Simulation summary

Calculations on the (100) surface of ZnO in P42/mnm (8.3 Å film) with PET-MAD-S 1.6 (machine-learned potential) yield a surface energy of 0.75 J m-2. Calculations on the (010) surface of PbSO3 in P21/m (10.6 Å film) with MACE-MPA-0 (machine-learned potential) yield a surface energy of 0.23 J m-2.